{"formula": "Hf5Ge4", "sg": "Pnma", "case": "C in an interstitial position (C_i)", "xc": "DFT (r2SCAN)", "C binding energy (one added atom) [eV]": -1.28, "effective volume of one added carbon atom [Å3]": 6.6, "change in total cell magnetisation on addition of one carbon atom [μ_B]": 0.00}
{"formula": "SnCdCu2Te3Se", "sg": "Cm", "xc": "DFT (r2SCAN)", "volume [Å^3/atom]": 29}
{"formula": "CuTi3O", "sg": "Cmcm", "case": "(130)-oriented surface", "xc": "BEEF-vdW, on RPBE's structures", "ΔE_ads of H* (DFT, BEEF-vdW) [eV]": -0.87}
{"formula": "Ir2Y4Cl", "sg": "R-3m", "xc": "r2SCAN+D4", "volume [Å^3/atom]": 26}
{"formula": "Cu6ZrSi2", "sg": "P4/mmm", "case": "(112)-oriented surface", "xc": "RPBE", "electron work function [eV]": 4.5}
{"formula": "ZnLiBO3", "sg": "Cc", "xc": "DFT (r2SCAN)", "ε_STH − ε_VBM [eV]": 1.67, "STH binding energy [eV]": 0.657}
{"formula": "Ti2NbC2", "sg": "C2/m", "xc": "DFT (r2SCAN)", "particle elongation (Gibbs–Wulff construction)": 1.07, "Wulff shape flatness": 1.059, "largest {hkl} Wulff area fraction [%]": 33, "Wulff-shape surface energy Σγ_hkl A_hkl/ΣA_hkl [J m-2]": 2.12, "nanoparticle formation energy (size 5 nm) [eV per atom]": -0.550, "sphericity Ψ of the equilibrium particle shape": 0.83}
{"formula": "WYN2", "sg": "C2/m", "xc": "DFT (r2SCAN)", "Wulff-shape surface energy Σγ_hkl A_hkl/ΣA_hkl [J m-2]": 1.18, "largest {hkl} Wulff area fraction [%]": 65, "Wulff shape flatness": 1.068, "particle elongation (Gibbs–Wulff construction)": 1, "sphericity Ψ of the equilibrium particle shape": 0.81, "nanoparticle formation energy (size 5 nm) [eV per atom]": -0.914}
{"formula": "BiMg3Sb", "sg": "P3m1", "xc": "DFT (r2SCAN)", "density [g cm⁻³]": 4.98, "decomposition energy (negative if stable) [meV atom⁻¹]": 17, "cohesive energy (E_coh) [eV per atom]": 2.39}
{"formula": "InCu2Th2", "sg": "Cmmm", "xc": "DFT (PBEsol)", "modulus of rigidity [GPa]": 30, "E [GPa]": 80}
{"formula": "W2CuTbO8", "sg": "P-1", "case": "P in an interstitial position (P_i)", "xc": "r2SCAN, against HSE06's band edges", "remark": "4f levels left out", "acceptor CTL w.r.t. VBM [eV]": 2.22}
{"formula": "Al2ZnGeN4", "sg": "Pmn21", "case": "(010)-oriented surface", "xc": "DFT (r2SCAN)", "remark": "on (010), with the saddle 0.09 eV below the gas", "kinetic barrier to dissociative adsorption of H2 gas with the r2SCAN meta-GGA [eV]": 0}
{"formula": "CdRbCl3", "sg": "Pnma", "xc": "hybrid DFT (HSE06)", "calculated band-gap energy [eV]": 5.1}
{"formula": "HfPd2", "sg": "I4/mmm", "xc": "DFT (r2SCAN)", "magnetic moment [μB per atom]": 0.0}
{"formula": "Y4PbTe3", "sg": "I4/mmm", "case": "(100)-oriented surface", "xc": "DFT (r2SCAN)", "remark": "on (100), next to Pb and Y", "Ea(H2* dissociation, r2SCAN) [eV]": 0.99, "kinetic barrier to dissociative adsorption of H2 gas with the r2SCAN meta-GGA [eV]": 0.766, "ETS for H2 dissociation in r2SCAN [eV]": 0.77}
{"formula": "Be15CrSi16As32", "sg": "I-4", "xc": "DFT (r2SCAN)", "ΔHf [eV per atom]": -0.3}